* (101)-oriented α-cristobalite SiO2 with 4.9 single surface silanol groups per square nanometer, etch step (*O)3Si(CH3) + H2O(g) → (*O)3Si(OH) + CH4(g) (H2O replacing CH3), 1.63 nm² cell: r2SCAN+rVV10 calculated electronic band gap of the thin slab prior to the step, with surface states included 6.63 eV, calculated band gap of the thin slab at the transition state, including surface states 5.83 eV, calculated post-step slab gap (thin slab, incl. surface states, free of gaseous products) 6.71 eV
* NH2/NH-terminated β-Si3N4(0001) (6.0 NH2/nm², 6.0 NH/nm²), etch step (*N)SiF3 + H2(g) → *NH + SiHF3(g) (H2 breaking the last Si-N back bond; once the site has reacted with 2 HF; the site also has a dative bond), 1.50 nm² cell: r2SCAN+rVV10 (remark: the reference surface relaxed to a lower form) calculated electronic band gap of the thin slab prior to the step, with surface states included 4.06 eV, calculated band gap of the thin slab at the transition state, including surface states 4.20 eV, calculated post-step slab gap (thin slab, incl. surface states, free of gaseous products) 3.72 eV
* slab of Ge(111) whose top-layer atoms are each capped with one Cl, etch step (*Ge)3GeCl + HF(g) → (*Ge)3GeF + HCl(g) (HF replacing Cl), 1.25 nm² cell: HSE06-D3(BJ)//r2SCAN+rVV10 (remark: its k-points omit Γ, so the gap may be too wide) calculated electronic band gap of the thin slab prior to the step, with surface states included 1.72 eV, slab HOMO energy vs. vacuum before the reaction step -6.53 eV, position of the slab's lowest empty level prior to reaction, with the vacuum level set to zero -4.81 eV, calculated band gap of the thin slab at the transition state, including surface states 1.66 eV, calculated post-step slab gap (thin slab, incl. surface states, free of gaseous products) 1.72 eV, highest occupied eigenvalue of the reacted slab, referenced to the vacuum level, with no gas-phase products present -6.63 eV
* (2×1)-reconstructed Si(100) surface with each dimer atom capped by a single F, etch step F2(g) → F (on a further Si and a further Si) + F (on the site's neighbour Si), with the surface's Si-Si parted (the first reaction of F2 near the Si-Si dimer bond of (*O)2(*SiF)SiF; O inserted in two of its back bonds), 1.18 nm² cell: HSE06-D3(BJ)//r2SCAN+rVV10 (remark: its k-points omit Γ, so the gap may be too wide) calculated electronic band gap of the thin slab prior to the step, with surface states included 2.03 eV, slab HOMO energy vs. vacuum before the reaction step -7.17 eV, position of the slab's lowest empty level prior to reaction, with the vacuum level set to zero -5.15 eV, calculated band gap of the thin slab at the transition state, including surface states 1.37 eV, calculated E_g of the thin slab with adsorbed products, surface states included 1.70 eV
* 2×1-reconstructed silicon (001) surface passivated with hydrogen, reaction GeH3SiH3(g) + H* → SiH3* + GeH4(g) (exchange with a surface group; the two bonds swap partners) at a surface Ge atom next to Ge, 2.36 nm² cell: HSE06-D3(BJ)//r2SCAN+rVV10 (remark: its k-points omit Γ, so the gap may be too wide) calculated thin-slab band gap with surface states for the starting surface 2.42 eV, slab HOMO energy vs. vacuum before reaction -5.62 eV, slab ε_LUMO referenced to the vacuum level (before reaction) -3.20 eV, calculated thin-slab band gap including surface states at the transition state 1.98 eV, calculated E_LUMO − E_HOMO of the thin slab after the step (surface states counted, any volatile product removed) 2.42 eV, E_HOMO (slab, vs. vacuum, after reaction, any gas product removed) -5.61 eV